Calculated properties

DFT (r2SCAN) run on Al3GaIn2N6 in P3m1, trigonal, Se on the N site (site 6 of 6), 1 in every 18 substituted finished: lattice constant a = 3.304 Å, lattice constant c = 16.32 Å, mean distance from the doped site to its 4 nearest neighbours = 2.477 Å, change in volume per atom = 5.158 %
SevenNet-0+D3(BJ) (machine-learned potential) run on CaGa3Ge3H3Sr2 in R3, rhombohedral finished: bulk modulus = 47 GPa
DFT-LDA run on Zn2SeTe in P-4m2 finished: calculated widest gap near the Fermi level = 0.840 eV, calculated gap between filled and empty levels = 0.840 eV; vs expt.: ZnSe0.5Te0.5 (alloy, F-43m): band gap = 2.3 eV
DFT (PBEsol) run on tetragonal barium peroxide, Na on the Ba site, 1 in every 8 substituted finished: net spin moment of the cell = 0.993 μB, largest spin moment on one atom = 0.081 μB
DFT-LDA run on Hf2SSeTe2 in Cm finished: density of states within about 0.4 eV of the Fermi level = 0.217 states/eV per atom
SevenNet-0 (machine-learned potential) run on O4PtRh in Cmmm, orthorhombic, (010) face, 12.8 Å thick finished: surface energy = 0.76 J/m2
DFT (PBEsol) run on AlCu2Ni in R-3m, rhombohedral, (11-20) face, 3.9 Å thick finished: surface energy = 1.77 J/m2
DFT (PBE) run on B2NP in P3m1, trigonal, neutral vacancy on the B sublattice (3-fold site), pure-element reservoirs, 36-atom supercell (remark: doubtful: it includes the strain energy of another functional's geometry) finished: defect formation energy = 0.58 eV